Computed values

At the HSE06 ΔSCF level, a Si atom (bonded to 4 C at 1.87 to 1.95 Å; 3.0 Å from the defect's centre; 3.8 Å into the 4H-SiC from the interface) at a Si vacancy (charge -1; spin moment 1 μB; 2.2 Å into the 4H-SiC from the interface) in a stack of SiO2/4H-SiC(11-20) (remark: atoms' shifts narrowly missed their lab check; one small model of the interface; the mean of any spin-split line; includes a wider rearrangement of the stack; atoms move off their sites; the frozen core made Si's shifts 12% too large in test molecules) shows a Si 2p XPS peak shift toward higher binding energy relative to the mean line inside defect-free 4H-SiC of -0.34 eV. At the RPBE//r²SCAN+rVV10 level, the reaction Ta-O-H* + ZnEt2 → Ta-O-ZnEt* + C2H6 (next cycle's ligand exchange; following O-H* + TaCl5 → O-TaCl4* + HCl and then O-TaCl4* + H2O → O-TaCl3(OH)* + HCl and then O-TaCl3(OH)* + H2O → O-TaCl2(OH)2* + HCl and then O-TaCl2(OH)2* + H2O → O-TaCl(OH)3* + HCl and then O-TaCl(OH)3* + H2O → O-Ta(OH)4* + HCl; the grafted Ta is bonded to one O and one OH of the surface) on (101) surface of α-cristobalite SiO2 with 4.9 Q³ silanols per nm² (computational cell spanning 1.63 nm^2) (remark: not checked against measurements) shows an energy change on reactant adsorption (adsorbed minus separated) of 0.54 eV, an E_rxn (non-interacting reactants to non-interacting products) of -1.01 eV, a reaction energy from isolated reactants to adsorbed products (before desorption) of -0.77 eV and an energy required to desorb the gaseous product of -0.25 eV. According to hybrid DFT (HSE06), a cobalt substitutional in diamond-cubic Ge (at the measured lattice, charge 0, spin 1/2, about C3v symmetry, nucleus: Ge with 1 Co at 2.38 Å and 3 Ge at 2.44 to 2.47 Å, 2.38 Å from the atom with the most spin, mean of 3 alike) (remark: may be spin-contaminated; the isotropic part lacks core polarization) has an isotropic ⁷³Ge hyperfine constant of 7.43 MHz and an anisotropic ⁷³Ge hyperfine coupling constant b (A∥ = a + 2b) of 8.09 MHz. At the optB88-vdW//rev-vdW-DF2 level, the reaction Rh(CH2CHCH2)(CO)2* → Rh(CH2CHCH2)(CO)* + CO* on Si-terminated MnP-type RhSi(011) (axes b < a < c) precovered with 12.6 H per nm² (periodic surface cell of 1.58 square nanometres) (remark: the same calculation in rev-vdW-DF2 missed its lab check on clean surfaces' barriers; the surface itself rearranges; the layer rearranges into a higher form than its reference, and a lower one may exist; no saddle was found on the path; the clean surface's value is doubtful) shows a change in energy of the proposed path's highest point on going from the clean to the covered surface, both measured from the gas of 1.83 eV. At the LAK on r²SCAN geometries level, a Ga atom (neighbours O at 1.84, 1.85, 1.86 and 1.92 Å; nearest metal Zn at 2.82 Å; 4.86 Å from the defect) at an O vacancy with one H 3.6 Å away (charge 0; as H on metal; the missing O was bonded to 1 Ga and 3 Zn; the metals nearest to the vacant site are Zn at 1.4 Å, Ga at 1.8 Å, Ga at 3.2 Å, Zn at 3.4 Å and Ga at 3.6 Å) in amorphous In-Ga-Zn-O (In:Ga:Zn = 1:3:2) (remark: not checked against measurements; a learned potential made the glass; the isotropic part lacks core polarization; this form is never the stable one in HSE06) shows a ⁶⁹Ga Fermi-contact hyperfine constant of 70.9 MHz, a smallest-magnitude principal value of the ⁶⁹Ga hyperfine tensor of 67.8 MHz, a principal ⁶⁹Ga hyperfine coupling constant of intermediate magnitude of 67.9 MHz and a ⁶⁹Ga HFC tensor principal value of greatest magnitude of 77.0 MHz. According to HSE06 on r²SCAN geometries, a Zn atom (bonded to 4 O; 3.70 Å from the defect) at an O vacancy (charge +2; the missing O was bonded to 2 In and 2 Zn; nearest metals Zn at 2.0 Å, In at 2.4 Å, Zn at 2.6 Å, In at 2.9 Å and Zn at 3.3 Å) in amorphous In-Zn-O with In:Zn = 1:5 (remark: such values missed their lab check; a learned potential made the glass) has a QCC C_Q for Zn-67 of -12.6 MHz. At the DD-r²SCAN level, a mercury dopant on a titanium site in rutile TiO2 (#136) (μ_tot(q = 0) = 0 μB, μ_tot(q = -1) = 1 μB, q = -1 in a metastable atomic configuration) (remark: one charge is never the lowest (negative U); the carrier changes its orbital on the way; depends on the cell's size; the host also self-traps holes; from an extrapolated curve; such barriers missed their lab check, and real ones can be far lower) shows a Marcus barrier for valence-band hole capture by the -1 charge state of 2.06 eV. At the rev-vdW-DF2 level, the band of the Si-O stretch of OH bonded to Si (mixed with the bend of OH bonded to Si; motion of the slab's own bonds; one mode per cell) at the reacting site after the step H2O(g) → OH* + H* (at two bonded surface atoms (bare Si and bare Si)) on otherwise H-covered Si(110) (1.3 nm² cell) (remark: not checked against measurements; the product may have lower forms) shows an IR intensity per cell with the field normal to the surface of 39 km/mol. At the RPBE on r²SCAN geometries level, a gallium dopant on a carbon site in TiC (#225) (element-rich limits at μi = μi(pure element) or where a vacancy formation energy reaches zero, other compounds neglected) (remark: not checked against measurements) shows a solution energy of Ga under Ti-rich conditions, relative to bulk Ga of 3.08 eV and a solution energy of Ga under C-rich conditions, relative to bulk Ga of 3.58 eV. At the ωB97M-V/SMD//B3LYP-D4 level, the aqueous oxidation of the Ge-H bond of Ge(GeH3)3-H (a cluster model of germanium) by ClO⁻ (3 further explicit waters, etchant at 1 mol/L, one-step oxidation) (remark: this method missed its lab check; B3LYP-D4 and ωB97M-V disagree, so the saddle may be misplaced; only the oxidant's O transfer was searched, and its Cl transfer may be much faster; ωB97M-V's barriers for Ge and SiGe are far above those from measured etch rates) shows a Gibbs free energy barrier at 25 °C (largest rise from the reactants or any preceding minimum) of 108.9 kJ mol⁻¹, a log10 k (Eyring, per bond, k in s⁻¹, 25 °C, 1 M etchant) of -6.3 and a log_10 of the per-bond second-order Eyring rate constant (M⁻¹ s⁻¹) at 25 °C in the dilute limit of -6.3. At the r²SCAN+rVV10 level, wurtzite AlN with Zn on 8.33% of the cation sites and Zr on 8.33% of the cation sites ((0001) film at 0% biaxial strain, one quasi-random Al40Zn4Zr4N48 cell, lowest unconstrained path found for polarization reversal in 48 formula units) shows a volume per cation at the transition state of 22.04 Å^3, a c/a (TS) of 1.606 and a calculated band gap (at the transition state) of 2.48 eV. At the DFT (LDA) level, rock salt AlN with Sr on 4.17% of the cation sites and Ti on 4.17% of the cation sites (stress-free, one quasi-random Al44Sr2Ti2N48 cell) (remark: not checked against measurements) shows an a-axis length of 4.083 Å.